{"compound": "cubic Cs2CuSbCl6", "method": "an optimally tuned hybrid (PBE-based, with a spin-orbit correction)", "calculated excess of the least direct gap over the band gap, by the optimally tuned hybrid [eV]": 1.00}
{"compound": "Rb2MoSe4", "space_group": "P21/m", "method": "an optimally tuned hybrid (PBE-based, with a spin-orbit correction)", "calculated excess of the least direct gap over the band gap, by the optimally tuned hybrid [eV]": 0.05}
{"compound": "Li4CdP2", "space_group": "Pmm2", "method": "an optimally tuned hybrid (PBE-based, with a spin-orbit correction)", "calculated excess of the least direct gap over the band gap, by the optimally tuned hybrid [eV]": 0.13}
{"compound": "Zn2Se4O9", "space_group": "C2, No. 5", "method": "an optimally tuned hybrid (PBE-based, with a spin-orbit correction)", "calculated excess of the least direct gap over the band gap, by the optimally tuned hybrid [eV]": 0.02}
{"compound": "elpasolite Cs2AgBiCl6", "method": "an optimally tuned hybrid (PBE-based, with a spin-orbit correction)", "calculated excess of the least direct gap over the band gap, by the optimally tuned hybrid [eV]": 0.48}
{"compound": "Rb2NaScI6", "space_group": "Fm-3m, No. 225", "method": "an optimally tuned hybrid (PBE-based, with a spin-orbit correction)", "calculated excess of the least direct gap over the band gap, by the optimally tuned hybrid [eV]": 0.00}
{"compound": "Cs2TlSb3O6", "space_group": "C2, No. 5", "method": "an optimally tuned hybrid (PBE-based, with a spin-orbit correction)", "calculated excess of the least direct gap over the band gap, by the optimally tuned hybrid [eV]": 0.24}
{"compound": "Cs2AgSbCl6 double perovskite", "space_group": "Fm-3m", "method": "an optimally tuned hybrid (PBE-based, with a spin-orbit correction)", "calculated excess of the least direct gap over the band gap, by the optimally tuned hybrid [eV]": 1.07}
{"compound": "thortveitite-type In2Ge2O7", "space_group": "C2/m", "method": "an optimally tuned hybrid (PBE-based, with a spin-orbit correction)", "calculated excess of the least direct gap over the band gap, by the optimally tuned hybrid [eV]": 0.01}
{"compound": "Li2Mg2In3P5", "space_group": "I-4m2, No. 119", "method": "an optimally tuned hybrid (PBE-based, with a spin-orbit correction)", "calculated excess of the least direct gap over the band gap, by the optimally tuned hybrid [eV]": 0.00}
{"compound": "KAuTe2", "space_group": "P4/mbm, No. 127", "method": "an optimally tuned hybrid (PBE-based, with a spin-orbit correction)", "calculated excess of the least direct gap over the band gap, by the optimally tuned hybrid [eV]": 0.38}
{"compound": "NbO2Br", "space_group": "Ama2", "method": "an optimally tuned hybrid (PBE-based, with a spin-orbit correction)", "calculated excess of the least direct gap over the band gap, by the optimally tuned hybrid [eV]": 0.03}